Simulation summary

DFT (r2SCAN) gives the (110) face of La4ThPo5 (I4/m) a surface energy σ of 0.57 J m⁻².
perturbation theory (r2SCAN) gives NaGaSb4 (Pnma) (temperature: 600, bands: hse06, carriers: electrons, doping: 19) an electronic dielectric constant supplied to AMSET of 14.6.
r2SCAN+rVV10 gives AgInAlOF5 (Imma) a conduction-band density of states effective mass of 0.54 mₑ, a hole DOS mass of 3.82 mₑ, a minimum energy separation to the next conduction band for states near the CBM of 3.21 eV, an effective electron mass m_n* in the direction of lowest mass of 0.52 mₑ, a largest principal value of the conduction-band effective mass tensor of 0.58 mₑ and an energy of the lowest opposite-spin conduction state above the conduction band minimum of 0.00 eV.
DFT (r2SCAN) predicts that Ni8AlGe3 (Pm) has an E_f of -0.32 eV/atom.
r2SCAN, on the structure from HSEsol, of the electrons alone, at long wavelengths predicts that NaCuSn2Te2Se (P63mc) has a n_r2SCAN of 3.876 and a birefringence Δn (r2SCAN) of 1.129.
DFT (r2SCAN) predicts that LiGaP2S6 (R3) has a total magnetic moment per atom of 0.00 μB/atom.
linear response in r2SCAN gives MoTc4Si3 (C2/m) an electron-phonon coupling strength of 1.11.
G0W0@r2SCAN predicts that TiWC2 (R-3m) has a hot-electron lifetime at 2 eV (G0W0) of 7.9 fs, a λ_IMFP of electrons at an energy of 2 eV (G0W0) of 3.1 nm, a λ_IMFP of electrons at an energy of 5 eV (G0W0) of 0.8 nm, a quasihole lifetime at 2 eV from one-shot GW of 11.6 fs and an inelastic mean free path (IMFP) of 2 eV holes from G₀W₀ of 7.2 nm.